Computed values

1. amorphous SiO2 with 4.1 OH/nm², reaction O-H* + Zr(NMe2)4 → O-Zr(NMe2)3* + HNMe2 (Zr(NMe2)4 = tetrakis(dimethylamido)zirconium) at a full inhibitor layer of acetic acid (bound by AcOH + OH* → C2H3O2* + H2O; 3.4 per nm²), less one molecule per cell,, 1.45 nm² cell: r2SCAN+rVV10 (remark: not checked against measurements; one patch of a glass that a learned potential made; the slab has a lower form) energy of the adsorbed products relative to the separated reactants -2.42 eV, reaction energy between isolated reactants and isolated products -1.46 eV
2. pristine Ru(0001), reaction PhNMe2 → C8H10N* + H* (by C-H scission; PhNMe2 = N,N-dimethylaniline), 1.01 nm² cell: RPBE//r2SCAN+rVV10 (remark: not checked against measurements) energy of the adsorbed products relative to the separated reactants -0.56 eV
3. reaction HCl* + O* → OH* + Cl* on Si-terminated C49-TiSi2(021) (axes a < c < b): optB88-vdW//rev-vdW-DF2 (remark: not checked against measurements) reaction energy for separately adsorbed reactants and products -1.16 eV
4. elementary step N2H4* + F* → NH2NH* + HF* on Mo(321): rev-vdW-DF2 (remark: not checked against measurements) reaction energy for separately adsorbed reactants and products 0.99 eV
5. the reaction CH3CO* → CH3C* + O* on Rh(211): optB88-vdW//rev-vdW-DF2 (remark: not checked against measurements) reaction energy for separately adsorbed reactants and products -0.14 eV
6. W(110) at a terrace loading of 0.9 Cl/nm², etch step *WCl5 + *Cl → WCl6(g) (the W is an adatom, and takes Cl from the terrace), 1.13 nm² cell: rev-vdW-DF2//r2SCAN+rVV10 (remark: not checked against measurements; the initial surface has a lower form) ΔE to the separated products 6.70 eV, reaction energy to the most stable adsorbed product state found 3.65 eV
7. silicon (100) surface in the 2×1 reconstruction with one hydrogen atom at each end of every dimer, etch step (*Si)2(*SiH)SiH + H2O2(g) → (*Si)2SiH(OH) + *SiH(OH) (H2O2 breaking the Si-Si dimer bond; biaxially strained by +2%), 1.23 nm² cell: r2SCAN+rVV10 (remark: not checked against measurements) ΔE_rxn from isolated reactants to product -5.34 eV
8. CH2CNCH(ads) → CH2CNC(ads) + H(ads) on Al-terminated RuAl(100): RPBE//rev-vdW-DF2 (remark: not checked against measurements) reaction energy for separately adsorbed reactants and products 0.76 eV
9. phosphosilicate glass with one P to eight Si (modelled as Si32P4O74), reaction Si-O + HF → Si-F + H-O of one molecule with one Si-O bond, at one 1.62 Å bond picked for a low transition state, with the attacked Si bonded to 4 O, and the leaving O to 2 Si at an angle of 132° to the bond: r2SCAN+rVV10 (remark: this method missed its lab check on reaction energies; the glass is a bond-switching model) reaction energy relative to the gas-phase molecule and the pristine glass (negative = exothermic) -0.64 eV
10. elementary step hfac* → CF2C(O)CHC(CF3)O* + F* over Cu(111), hfac: hexafluoroacetylacetonate: RPBE//rev-vdW-DF2 (remark: not checked against measurements) reaction energy for separately adsorbed reactants and products 0.69 eV
11. reaction MoI2* + H* → MoI* + HI* on Si-terminated tetragonal MoSi2(112): r2SCAN+rVV10//rev-vdW-DF2 (remark: this method puts whole depositions too far uphill) reaction energy for separately adsorbed reactants and products 2.20 eV
12. dissociation step *CCHCCHCO → *CHCCHC + *CO on the (111) facet of Ir: r2SCAN+rVV10//rev-vdW-DF2 (remark: not checked against measurements) reaction energy for separately adsorbed reactants and products -0.83 eV